DFT results

When Ga_i in cubic GaP (charge 0, spin 1/2, about Cs symmetry, nucleus: P with 5 Ga at 2.37 to 2.62 Å, 2.43 Å from the atom with the most spin, mean of 2 alike) is calculated with HSE06 (remark: this charge is never the stable one; the state is in doubt; the isotropic part lacks core polarization), the ³¹P principal hyperfine coupling constant (smallest in magnitude) is 172 MHz, the ³¹P principal hyperfine coupling constant (intermediate in magnitude) is 174 MHz and the largest-magnitude principal value of the ³¹P hyperfine tensor is 197 MHz.